Calculated properties

silver thiogallate (No. 156) / HSE (remark: doubtful: it includes the strain energy of another functional's geometry) / E_f: -0.5 eV per atom; vs experiment: AgGaS2 (I-42d): formation enthalpy -302.8 kJ/mol (298 K, EMF)